DFT results

The (0 0 1) surface of Ti4NbN5 (space group Immm, #71) (15.0 Å thick film) was studied in LDA, where its calculated electronic band gap equals 0.00 eV.
Within HSE03, α-Ge is found to have a calculated electronic band gap of 0.62 eV.
Within HSE06@PBE, the (10-10) surface of wurtzite GaN (11.2 Å thick film) is found to have a calculated electronic band gap of 2.64 eV. Measurements on bulk GaN (P63mc) find a band gap of 3.36 eV (300 K, direct).
Within LDA (VWN), the (1 1 1) surface of L12 VPt3 (4.5 Å thick film) is found to have a calculated electronic band gap of 0.00 eV.